{"formula": "LaPt4Zn2Al", "sg": "R-3m, No. 166", "xc": "r2SCAN meta-GGA", "interband ε_2 at 3 eV": 9.6, "interband ε_2 at 5 eV": 6.7}
{"formula": "LaScCu2", "sg": "R-3m", "xc": "r2SCAN meta-GGA", "interband ε_2 at 3 eV": 8.8, "interband ε_2 at 5 eV": 6.5}
{"formula": "Ca4Ag2ZnGa", "sg": "R-3m, No. 166", "xc": "r2SCAN meta-GGA", "interband ε_2 at 3 eV": 7.6, "interband ε_2 at 5 eV": 4.9}
{"formula": "Ba2RhPt3As4", "sg": "P-4m2", "xc": "r2SCAN meta-GGA", "interband ε_2 at 0.5 eV": 38, "interband ε_2 at 0.75 eV": 22, "interband ε_2 at 1 eV": 22, "interband ε_2 at 1.25 eV": 20, "interband ε_2 at 1.5 eV": 21, "interband ε_2 at 2 eV": 9.6}
{"formula": "Ba3Ta2S7", "sg": "I4/mmm, No. 139", "xc": "r2SCAN+rVV10", "interband ε_2 at 0.5 eV": 0.85, "interband ε_2 at 0.75 eV": 2.5, "interband ε_2 at 1 eV": 11, "interband ε_2 at 1.25 eV": 8.9, "interband ε_2 at 1.5 eV": 1.7, "interband ε_2 at 2 eV": 1.1}
{"formula": "Au7Al5", "sg": "C2/m", "xc": "r2SCAN meta-GGA", "interband ε_2 at 3 eV": 14, "interband ε_2 at 5 eV": 4.4}
{"formula": "Ba2AgZn3Al4", "sg": "P-4m2, No. 115", "xc": "r2SCAN meta-GGA", "interband ε_2 at 3 eV": 13, "interband ε_2 at 5 eV": 4.9}
{"formula": "Ba6GaBr5", "sg": "C2/m, No. 12", "xc": "r2SCAN+rVV10", "interband ε_2 at 0.5 eV": 11, "interband ε_2 at 0.75 eV": 13, "interband ε_2 at 1 eV": 10, "interband ε_2 at 1.25 eV": 8.8, "interband ε_2 at 1.5 eV": 6.1, "interband ε_2 at 2 eV": 5.0}